{"compound": "ErMnSi", "space_group": "Pnma, #62", "system": "(001)-oriented surface", "method": "r2SCAN", "surface energy [J/m²]": 1.7}